Relaxed structures from a DFT study of these cases:
- C on Si's site with added H near the interface of nitrided SiO2 on 4H-SiC(11-20)
- C on Si's site near the interface of nitrided SiO2 on 4H-SiC(11-20)

They can include metastable forms and reference structures, such as a clean host or a free molecule. Learned potentials proposed many of the starting structures, and made any amorphous part.

A periodic cell (C69H5N12O60Si106, charge +1), relaxed in r2SCAN:
252
Lattice="10.6618 0 0 0 10.0772 0 0.2082 1.0451 27.3764" pbc="T T T"
Si 2.633 0.173 0.598
C 2.725 2.131 0.558
Si 0.949 2.88 0.635
Si 8.018 0.397 0.732
Si 9.953 5.387 0.685
Si 6.196 7.815 0.708
C 6.305 9.688 0.702
Si 6.269 2.851 0.776
Si 4.589 5.284 0.771
Si 0.934 7.844 0.772
N 7.855 2.148 0.909
N 0.877 4.643 0.852
N 6.214 4.604 0.894
N 4.624 7.036 0.907
N 10.01 7.137 0.903
N 1.005 9.606 0.854
C 0.044 2.127 2.135
C 8.937 4.666 2.126
C 7.206 7.169 2.15
C 3.62 9.658 2.127
Si 0.077 0.238 2.172
Si 5.378 0.262 2.198
C 5.351 2.145 2.243
Si 3.586 2.744 2.198
Si 8.915 2.776 2.174
C 3.586 4.64 2.217
Si 1.823 5.272 2.2
Si 7.167 5.282 2.193
C 1.876 7.152 2.219
Si 3.647 7.751 2.206
Si 8.98 7.798 2.181
C 8.965 9.698 2.162
Si 2.724 0.216 3.708
Si 8.073 0.246 3.733
C 2.699 2.116 3.727
Si 0.924 2.75 3.721
C 0.939 4.642 3.749
Si 9.826 5.28 3.724
Si 6.301 7.796 3.728
C 0.943 9.684 3.742
C 6.29 9.688 3.728
C 8.068 2.148 3.752
Si 6.276 2.765 3.759
C 6.289 4.658 3.758
Si 4.498 5.272 3.757
C 4.52 7.173 3.766
C 9.834 7.181 3.751
Si 0.961 7.791 3.752
Si 0.066 0.236 5.28
Si 5.399 0.236 5.268
C 0.057 2.13 5.28
C 5.388 2.131 5.29
Si 3.607 2.748 5.272
Si 8.945 2.758 5.287
C 3.61 4.637 5.291
C 8.945 4.647 5.276
Si 1.833 5.269 5.282
Si 7.17 5.28 5.285
C 1.847 7.166 5.289
C 7.181 7.174 5.274
Si 3.626 7.793 5.288
Si 8.955 7.797 5.283
C 3.62 9.682 5.266
C 8.951 9.685 5.278
C 2.725 2.129 6.825
C 8.057 2.133 6.833
Si 0.949 2.752 6.816
Si 6.279 2.757 6.821
C 0.95 4.64 6.828
C 6.282 4.646 6.827
Si 4.505 5.272 6.822
Si 9.839 5.275 6.813
C 4.512 7.169 6.831
C 9.844 7.169 6.824
Si 0.958 7.791 6.819
Si 6.288 7.796 6.806
C 0.956 9.68 6.828
C 6.284 9.684 6.812
Si 2.73 10.312 6.811
Si 8.062 10.315 6.811
C 7.18 7.171 8.343
Si 5.396 10.317 8.342
C 0.063 2.126 8.368
C 5.391 2.133 8.36
Si 3.616 2.754 8.363
Si 8.948 2.753 8.366
C 3.618 4.642 8.367
C 8.95 4.641 8.36
Si 1.842 5.27 8.357
Si 7.174 5.277 8.353
C 1.85 7.165 8.357
Si 3.624 7.794 8.362
Si 8.957 7.791 8.351
C 3.619 9.683 8.362
C 8.954 9.68 8.355
Si 0.068 10.31 8.363
C 2.728 2.128 9.922
C 8.055 2.131 9.918
Si 0.949 2.744 9.904
Si 6.278 2.76 9.89
C 0.955 4.631 9.904
C 6.286 4.647 9.897
Si 4.511 5.275 9.895
Si 9.84 5.261 9.893
C 4.517 7.173 9.91
C 9.861 7.156 9.893
Si 0.974 7.782 9.888
Si 6.293 7.799 9.869
C 0.963 9.672 9.92
C 6.286 9.687 9.878
Si 2.739 10.309 9.906
Si 8.063 10.316 9.88
C 5.401 2.149 11.435
C 8.939 4.63 11.447
C 3.641 4.654 11.448
Si 1.852 5.248 11.432
Si 7.166 5.284 11.424
C 1.856 7.157 11.43
C 7.195 7.18 11.389
Si 8.97 7.796 11.398
C 8.952 9.682 11.416
Si 5.41 10.323 11.406
Si 10.727 10.297 11.449
C 10.719 2.114 11.455
Si 8.934 2.731 11.468
Si 3.611 2.762 11.459
Si 3.658 7.79 11.46
C 3.624 9.688 11.463
Si 9.85 5.276 12.949
C 6.3 9.692 12.944
Si 0.904 2.69 13.021
Si 6.277 2.77 12.992
C 0.939 4.613 12.994
C 6.308 4.674 13.025
Si 4.516 5.287 13.007
C 4.621 7.168 13.04
C 9.839 7.204 13.009
Si 1.008 7.773 12.979
Si 6.401 7.814 12.958
Si 8.071 10.236 12.981
Si 2.738 10.331 13.012
C 2.68 2.135 13.054
C 8.046 2.093 13.07
C 0.982 9.65 13.067
N 2.052 7.116 14.236
N 7.575 7.201 14.188
C 8.987 7.754 14.21
N 9.011 9.336 14.248
N 5.249 2.145 14.27
N 3.508 4.623 14.319
N 10.558 1.899 14.355
Si 1.907 5.381 14.411
Si 7.322 5.436 14.439
Si 10.53 10.226 14.437
Si 5.383 10.457 14.382
Si 3.664 2.87 14.475
C 9.032 4.671 14.544
Si 3.638 7.819 14.482
C 3.682 9.685 14.493
Si 8.995 2.749 14.567
H 3.183 10.043 15.405
O 9.639 7.295 15.453
O 6.398 10.119 15.588
O 0.906 5.261 15.726
H 8.412 2.294 15.848
O 6.498 5.085 15.781
Si 9.97 5.641 15.821
O 4.22 7.31 15.91
O 3.165 2.513 16.003
H 10.423 8.675 16.093
O 0.212 9.582 16.172
O 4.196 4.686 17.09
Si 5.774 5.079 17.208
Si 6.415 10.011 17.174
O 9.495 5.416 17.346
Si 3.369 3.337 17.405
Si 4.649 7.592 17.441
O 5.147 9.117 17.615
O 7.799 9.348 17.637
O 6.408 1.401 17.797
O 5.843 6.57 17.819
Si 0.507 9.944 17.874
O 0.428 1.451 17.982
O 1.918 3.604 18.038
O 6.461 3.988 18.171
O 1.943 9.417 18.325
O 3.402 7.322 18.433
O 4.239 2.543 18.524
Si 5.853 2.589 18.71
O 10.056 9.161 18.723
Si 0.897 2.712 18.913
Si 9.836 5.127 18.908
Si 8.47 9.307 19.102
O 10.218 3.574 19.162
O 0.447 6.042 19.33
Si 2.765 8.461 19.378
O 8.599 5.537 19.872
O 7.829 8.056 19.874
O 8.237 10.635 19.989
O 3.988 9.245 20.059
O 6.325 2.405 20.226
O 1.64 2.213 20.251
O 1.797 7.881 20.531
Si 0.652 6.771 20.77
Si 8.413 6.871 20.8
Si 7.176 1.266 21.004
O 9.892 7.405 21.229
Si 4.527 9.813 21.472
O 6.099 10.221 21.474
O 3.66 1.072 21.692
Si 2.261 1.863 21.704
O 1.018 5.693 21.916
O 7.463 6.605 22.058
O 8.031 1.988 22.166
O 1.137 0.964 22.452
O 2.594 3.174 22.599
O 4.272 8.657 22.568
O 9.659 4.124 22.655
O 6.973 4.226 22.992
Si 8.306 3.298 23.088
Si 10.824 5.152 23.19
Si 6.814 5.807 23.328
O 5.281 6.341 23.549
Si 4.931 7.919 23.848
O 10.156 6.371 23.98
O 6.393 8.556 24.044
Si 1.009 10.837 24.057
Si 2.305 3.391 24.185
O 1.19 4.542 24.264
O 10.122 10.725 24.431
O 1.903 9.585 24.509
O 8.591 2.807 24.608
O 7.666 6.008 24.697
O 1.645 2.051 24.798
O 8.882 8.277 25.049
O 7.553 10.543 25.023
O 3.599 3.739 25.072
Si 9.083 6.676 25.131
O 4.008 8.238 25.147
Si 8.896 1.339 25.209
Si 7.426 8.952 25.197
Si 2.839 9.183 25.767
Si 4.044 3.99 26.608
O 9.532 6.13 26.585
O 6.895 8.402 26.614
O 3.384 10.501 26.607
O 9.183 1.304 26.792
O 5.597 3.472 26.823
H 0.409 3.613 26.78
O 4.114 5.618 26.837
O 1.879 8.374 26.789
H 5.976 11.083 27.188

A periodic cell (C69H5N12O60Si106, charge +1), relaxed in r2SCAN:
252
Lattice="10.6618 0 0 0 10.0772 0 0.2082 1.0451 27.3764" pbc="T T T"
Si 2.631 0.179 0.598
C 2.721 2.139 0.562
Si 0.946 2.888 0.633
Si 8.014 0.407 0.725
Si 9.948 5.394 0.677
Si 6.194 7.824 0.709
C 6.301 9.697 0.702
Si 6.265 2.861 0.778
Si 4.585 5.294 0.775
Si 0.931 7.85 0.772
N 7.851 2.158 0.908
N 6.209 4.613 0.897
N 0.872 4.651 0.852
N 4.621 7.045 0.91
N 10.006 7.144 0.903
N 1.002 9.613 0.855
C 0.039 2.135 2.133
C 8.931 4.675 2.123
C 3.615 9.666 2.13
Si 0.072 0.246 2.17
Si 5.373 0.271 2.197
C 5.345 2.153 2.244
Si 3.58 2.752 2.199
Si 8.91 2.784 2.171
C 3.58 4.649 2.22
Si 1.817 5.28 2.2
Si 7.162 5.292 2.194
C 1.87 7.161 2.223
C 7.201 7.178 2.153
Si 3.642 7.76 2.207
Si 8.976 7.806 2.18
C 8.959 9.707 2.159
Si 2.717 0.225 3.709
Si 8.067 0.254 3.732
C 2.692 2.124 3.728
C 8.062 2.157 3.75
Si 0.917 2.758 3.719
C 0.932 4.651 3.749
Si 9.819 5.289 3.721
Si 6.295 7.804 3.729
C 0.936 9.693 3.744
C 6.284 9.697 3.73
Si 6.269 2.773 3.758
C 6.282 4.667 3.759
Si 4.491 5.28 3.758
C 4.513 7.181 3.77
C 9.827 7.19 3.754
Si 0.954 7.8 3.754
Si 0.058 0.245 5.281
Si 5.392 0.244 5.269
C 0.049 2.139 5.277
C 5.379 2.139 5.288
Si 3.598 2.756 5.271
Si 8.938 2.767 5.283
C 3.602 4.646 5.292
C 8.937 4.656 5.274
Si 1.824 5.278 5.281
Si 7.162 5.288 5.284
C 1.838 7.176 5.295
C 7.172 7.182 5.277
Si 3.616 7.802 5.29
Si 8.946 7.805 5.285
C 3.612 9.691 5.269
C 8.943 9.694 5.281
C 2.715 2.137 6.823
C 8.047 2.141 6.827
Si 0.94 2.761 6.812
Si 6.269 2.764 6.816
C 0.94 4.65 6.826
C 6.272 4.653 6.827
Si 4.494 5.281 6.822
Si 9.829 5.284 6.81
C 4.5 7.177 6.836
C 9.833 7.178 6.83
Si 0.947 7.801 6.824
Si 6.276 7.803 6.807
C 0.945 9.69 6.833
C 6.276 9.691 6.816
Si 2.721 10.321 6.812
Si 8.053 10.324 6.815
C 7.166 7.177 8.348
Si 5.385 10.323 8.344
C 5.379 2.139 8.354
C 10.714 2.136 8.361
Si 3.603 2.761 8.359
Si 8.938 2.76 8.356
C 3.605 4.65 8.365
C 8.938 4.651 8.357
Si 1.83 5.281 8.354
Si 7.162 5.283 8.351
C 1.834 7.177 8.369
Si 3.608 7.802 8.365
Si 8.944 7.801 8.357
C 3.608 9.691 8.366
C 8.944 9.688 8.365
Si 10.721 10.321 8.37
C 2.714 2.137 9.916
C 8.044 2.134 9.9
Si 0.935 2.755 9.898
Si 6.264 2.758 9.881
C 0.941 4.646 9.899
C 6.27 4.648 9.896
Si 4.495 5.281 9.893
Si 9.83 5.279 9.883
C 4.495 7.179 9.918
C 9.842 7.173 9.909
Si 0.957 7.802 9.903
Si 6.272 7.803 9.867
C 0.949 9.688 9.932
C 6.277 9.689 9.885
Si 2.725 10.318 9.909
Si 8.056 10.318 9.894
C 5.381 2.142 11.419
C 10.709 2.133 11.446
Si 8.921 2.743 11.436
C 8.923 4.64 11.426
C 3.621 4.662 11.441
Si 1.836 5.276 11.422
Si 7.147 5.277 11.42
C 7.174 7.174 11.388
Si 8.937 7.804 11.411
Si 5.397 10.316 11.414
Si 3.595 2.764 11.452
C 1.82 7.182 11.46
Si 3.63 7.8 11.469
C 3.609 9.693 11.47
C 8.949 9.687 11.456
Si 10.724 10.311 11.478
Si 9.841 5.19 12.935
Si 6.379 7.795 12.94
C 2.679 2.143 13.042
C 8.012 2.142 12.992
Si 0.912 2.729 13.005
Si 6.249 2.761 12.962
C 0.943 4.637 12.971
C 6.264 4.652 13.011
Si 4.485 5.287 13.002
C 4.6 7.169 13.049
C 9.788 7.169 13.029
Si 0.978 7.794 13.041
C 6.313 9.683 12.964
Si 2.708 10.333 13.015
Si 8.066 10.339 12.981
C 0.935 9.677 13.101
N 7.548 7.039 14.173
C 8.92 7.213 14.206
N 10.634 2.045 14.336
N 5.242 2.134 14.259
N 3.498 4.619 14.317
N 2.029 7.104 14.268
Si 1.897 5.367 14.412
N 9.004 9.825 14.37
Si 5.359 10.448 14.381
Si 9.003 2.685 14.503
Si 3.654 2.864 14.479
C 8.995 4.561 14.519
Si 7.251 5.265 14.47
Si 3.613 7.822 14.501
C 3.658 9.687 14.493
Si 10.639 10.376 14.588
H 8.471 9.683 15.222
O 9.493 6.991 15.388
H 3.155 10.041 15.404
O 6.362 10.083 15.594
O 0.906 5.15 15.717
H 8.413 2.202 15.77
O 6.454 4.957 15.822
Si 9.961 5.406 15.854
O 4.217 7.32 15.918
O 3.163 2.516 16.006
O 0.439 9.898 16.099
O 4.15 4.688 17.126
Si 6.378 10.023 17.19
Si 5.728 5.056 17.254
Si 3.329 3.327 17.425
O 9.505 5.198 17.374
Si 4.63 7.595 17.458
O 5.129 9.12 17.643
O 7.783 9.374 17.587
Si 0.537 9.988 17.738
O 6.372 1.429 17.764
O 5.835 6.568 17.796
O 0.377 1.461 18.12
O 1.882 3.592 18.058
O 6.407 3.998 18.252
O 1.961 9.457 18.284
O 4.203 2.526 18.537
O 3.397 7.336 18.459
O 10.077 9.151 18.572
Si 5.814 2.574 18.735
Si 0.915 2.694 19
Si 9.848 5.081 18.966
Si 8.526 9.306 19.025
O 0.421 6.075 19.306
O 10.271 3.575 19.355
Si 2.74 8.513 19.358
O 7.868 8.051 19.794
O 8.59 5.531 19.881
O 8.264 10.616 19.945
O 3.961 9.29 20.064
O 6.303 2.339 20.233
O 1.759 2.213 20.281
O 1.772 7.924 20.511
Si 0.643 6.804 20.747
Si 8.409 6.89 20.773
Si 7.204 1.217 20.982
O 9.881 7.423 21.224
Si 4.555 9.793 21.478
O 6.142 10.157 21.459
Si 2.333 1.856 21.741
O 3.733 1.066 21.778
O 1.017 5.715 21.887
O 7.446 6.639 22.029
O 8.052 1.973 22.134
O 1.178 0.975 22.466
O 2.644 3.179 22.623
O 9.678 4.12 22.639
O 4.288 8.619 22.553
O 6.997 4.232 22.941
Si 8.321 3.291 23.05
Si 10.835 5.161 23.163
Si 6.827 5.809 23.296
O 5.291 6.324 23.551
Si 4.934 7.9 23.847
O 10.167 6.375 23.965
O 6.391 8.546 24.053
Si 1.02 10.851 24.065
Si 2.313 3.403 24.193
O 1.202 4.558 24.242
O 10.13 10.733 24.427
O 1.907 9.595 24.523
O 8.584 2.804 24.578
O 7.681 6 24.668
O 1.644 2.069 24.813
O 8.885 8.274 25.047
O 7.557 10.538 25.017
O 3.601 3.753 25.085
Si 9.091 6.673 25.113
O 4.007 8.232 25.144
Si 8.895 1.344 25.194
Si 7.429 8.948 25.196
Si 2.846 9.182 25.771
Si 4.043 4.001 26.616
O 9.534 6.133 26.576
O 6.903 8.407 26.62
O 3.39 10.5 26.615
O 9.174 1.321 26.782
O 5.595 3.481 26.828
H 0.407 3.622 26.778
O 4.11 5.629 26.844
O 1.884 8.376 26.797
H 5.97 11.089 27.187

A periodic cell (C69H5N12O60Si106, charge +1), relaxed in r2SCAN:
252
Lattice="10.6618 0 0 0 10.0772 0 0.2082 1.0451 27.3764" pbc="T T T"
Si 2.632 0.172 0.597
C 2.725 2.129 0.561
Si 0.949 2.876 0.636
Si 8.022 0.395 0.724
Si 9.951 5.384 0.684
Si 6.198 7.813 0.708
C 6.307 9.686 0.701
Si 6.27 2.847 0.78
Si 4.591 5.282 0.776
Si 0.933 7.842 0.766
N 7.857 2.145 0.909
N 0.875 4.639 0.853
N 6.214 4.6 0.897
N 4.626 7.033 0.907
N 10.01 7.133 0.903
N 1.005 9.604 0.855
C 0.044 2.122 2.136
C 8.936 4.66 2.126
C 3.621 9.653 2.125
Si 0.076 0.233 2.173
Si 5.379 0.257 2.198
C 5.35 2.14 2.245
Si 3.585 2.738 2.201
Si 8.915 2.77 2.176
C 3.585 4.635 2.22
Si 1.821 5.266 2.201
Si 7.167 5.277 2.196
C 1.875 7.147 2.214
C 7.206 7.164 2.15
Si 3.647 7.746 2.205
Si 8.98 7.793 2.182
C 8.965 9.694 2.158
Si 2.723 0.208 3.709
Si 8.072 0.238 3.732
C 2.698 2.108 3.729
Si 0.922 2.742 3.723
Si 9.825 5.273 3.726
Si 6.3 7.788 3.729
C 0.942 9.676 3.743
C 6.289 9.681 3.729
C 8.067 2.141 3.753
Si 6.274 2.757 3.762
C 0.938 4.635 3.751
C 6.287 4.651 3.761
Si 4.497 5.264 3.761
C 4.518 7.166 3.767
C 9.833 7.173 3.752
Si 0.96 7.783 3.752
Si 0.064 0.226 5.283
Si 5.398 0.226 5.27
C 0.055 2.12 5.282
C 5.386 2.121 5.292
Si 3.604 2.737 5.275
Si 8.943 2.748 5.29
C 3.608 4.627 5.294
C 8.943 4.638 5.278
Si 1.83 5.259 5.286
Si 7.168 5.27 5.288
C 1.844 7.157 5.291
C 7.178 7.164 5.276
Si 3.623 7.784 5.29
Si 8.952 7.787 5.285
C 3.617 9.673 5.267
C 8.949 9.675 5.279
C 2.722 2.116 6.827
C 8.054 2.12 6.835
Si 0.946 2.739 6.82
Si 6.276 2.745 6.823
C 0.946 4.628 6.832
C 6.279 4.633 6.83
Si 4.501 5.26 6.825
Si 9.835 5.263 6.817
C 4.507 7.157 6.834
C 9.84 7.157 6.827
Si 0.954 7.779 6.822
Si 6.284 7.784 6.808
C 0.952 9.668 6.832
C 6.281 9.671 6.814
Si 2.727 10.3 6.814
Si 8.06 10.303 6.815
C 7.175 7.156 8.346
Si 5.392 10.302 8.345
C 5.387 2.119 8.361
C 10.721 2.111 8.37
Si 3.611 2.738 8.365
Si 8.944 2.737 8.37
C 3.613 4.627 8.37
C 8.946 4.626 8.365
Si 1.837 5.256 8.362
Si 7.17 5.263 8.356
C 1.845 7.151 8.363
Si 3.618 7.78 8.365
Si 8.952 7.777 8.355
C 3.615 9.669 8.364
C 8.95 9.666 8.36
Si 0.065 10.294 8.371
C 2.722 2.111 9.924
C 8.05 2.114 9.922
Si 0.942 2.723 9.91
Si 6.273 2.742 9.892
C 0.948 4.613 9.913
C 6.28 4.63 9.9
Si 9.834 5.245 9.899
Si 4.506 5.259 9.897
C 9.854 7.14 9.899
C 4.51 7.156 9.914
Si 0.966 7.769 9.895
Si 6.287 7.783 9.871
C 0.957 9.657 9.93
C 6.282 9.67 9.88
Si 2.732 10.291 9.91
Si 8.06 10.298 9.89
C 5.393 2.13 11.435
Si 1.844 5.235 11.434
Si 7.164 5.266 11.423
C 1.845 7.14 11.442
C 7.186 7.161 11.391
Si 8.962 7.782 11.404
C 8.947 9.664 11.427
Si 5.407 10.303 11.409
C 10.714 2.094 11.456
Si 3.602 2.738 11.46
Si 8.929 2.704 11.475
C 3.633 4.633 11.451
C 8.935 4.609 11.456
Si 3.647 7.775 11.462
C 3.619 9.67 11.466
Si 10.725 10.272 11.475
C 6.299 9.671 12.945
Si 0.88 2.65 13.036
Si 6.274 2.74 12.99
C 0.924 4.591 13.016
C 6.303 4.648 13.023
Si 4.524 5.267 12.994
Si 9.836 5.267 12.957
C 4.607 7.146 13.045
C 9.826 7.187 13.017
Si 0.987 7.765 12.99
Si 6.389 7.797 12.958
Si 8.086 10.202 13.011
Si 2.718 10.301 13.016
C 2.668 2.111 13.055
C 8.036 2.065 13.072
C 0.965 9.633 13.088
N 7.552 7.181 14.184
C 8.977 7.743 14.227
N 10.551 1.897 14.348
N 5.241 2.117 14.267
N 3.521 4.589 14.316
Si 1.957 5.35 14.346
N 2.034 7.067 14.251
N 9.016 9.305 14.278
Si 7.299 5.424 14.433
Si 5.373 10.427 14.376
Si 3.662 2.826 14.465
C 9.014 4.638 14.548
Si 3.626 7.798 14.491
C 3.671 9.66 14.495
Si 8.994 2.706 14.563
Si 10.571 10.18 14.57
O 9.594 7.231 15.45
H 3.163 10.012 15.404
O 6.386 10.11 15.583
H 8.405 2.268 15.848
O 6.49 5.08 15.789
O 0.918 5.185 15.806
Si 9.833 5.647 15.834
O 4.194 7.282 15.92
O 3.16 2.502 16.003
O 0.417 9.828 16.103
H 1.229 4.726 16.634
O 4.172 4.686 17.075
Si 5.752 5.086 17.209
Si 6.386 10.018 17.169
Si 3.368 3.328 17.398
O 9.518 5.355 17.375
Si 4.62 7.597 17.448
O 5.118 9.12 17.598
O 7.769 9.377 17.629
Si 0.53 9.989 17.729
O 6.332 1.415 17.776
O 5.814 6.571 17.827
O 1.866 3.668 17.945
O 0.425 1.491 18.055
O 6.423 3.995 18.18
O 1.953 9.474 18.298
O 3.374 7.342 18.442
O 4.192 2.57 18.56
O 10.075 9.208 18.617
Si 5.82 2.594 18.721
Si 0.903 2.742 18.934
Si 9.831 5.154 18.965
Si 8.518 9.35 19.052
O 10.246 3.618 19.239
O 0.437 6.094 19.33
Si 2.744 8.524 19.354
O 8.588 5.578 19.898
O 7.873 8.105 19.851
O 3.985 9.284 20.042
O 8.264 10.674 19.955
O 1.745 2.328 20.238
O 6.316 2.405 20.223
O 1.791 7.941 20.525
Si 0.659 6.828 20.773
Si 8.418 6.934 20.807
Si 7.198 1.272 20.982
O 9.899 7.45 21.245
O 6.128 10.217 21.449
Si 4.548 9.831 21.453
O 3.704 1.104 21.694
Si 2.317 1.914 21.697
O 1.024 5.733 21.906
O 8.042 2.011 22.144
O 7.461 6.668 22.059
O 1.168 1.021 22.422
O 4.285 8.675 22.549
O 2.646 3.214 22.605
O 9.682 4.137 22.649
O 6.997 4.263 22.957
Si 8.319 3.321 23.068
Si 0.175 5.178 23.18
Si 6.821 5.839 23.315
O 5.283 6.358 23.537
Si 4.928 7.937 23.835
O 10.158 6.386 23.977
O 6.388 8.572 24.047
Si 1.015 10.875 24.026
Si 2.322 3.421 24.183
O 1.214 4.578 24.251
O 10.125 10.762 24.394
O 1.897 9.617 24.49
O 8.582 2.826 24.593
O 7.667 6.026 24.69
O 1.645 2.084 24.782
O 8.886 8.291 25.049
O 7.558 10.554 25.013
O 3.612 3.75 25.08
Si 9.085 6.689 25.128
O 3.992 8.252 25.126
Si 8.898 1.358 25.192
Si 7.427 8.964 25.195
Si 2.826 9.199 25.749
Si 4.048 3.991 26.616
O 9.532 6.135 26.581
O 6.899 8.409 26.612
O 3.378 10.508 26.6
O 9.184 1.314 26.777
O 5.599 3.469 26.828
H 0.41 3.609 26.781
O 4.115 5.619 26.843
O 1.867 8.386 26.772
H 5.975 11.079 27.188
